First-principles data

Compound & System & Method & Remark & IAO atomic charge of arsenic in the electronic ground state [e] \\
\hline
overlayer of Al$_{2}$O$_{3}$ on (001)-oriented In$_{0.5}$Ga$_{0.5}$As terminated by arsenic atoms & As atom (bonded to 1 As at 2.45 Å, 1 Ga at 2.56 Å and 1 In at 2.65 Å; 1.4 Å from the defect's centre; 1.3 Å into the In0.5Ga0.5As from the interface) at an As dangling bond (backed by one As, one Ga and one In) with added F (charge -1; spin moment 1 μB; 0.2 Å into the In0.5Ga0.5As from the interface) in a stack & HSE06 & one small model of the interface; the alloy is an ordered stand-in; the passivant doesn't stay bonded at the defect; the defect has rebonded away from its first site & 0.12 \\